With DFT (r2SCAN), we obtain for the (110) Al2GeO5 surface (space group Pnnm) (top layer 2 O, then a half layer of Al2Ge2O2 and O) a surface energy of 0.8 J/m2.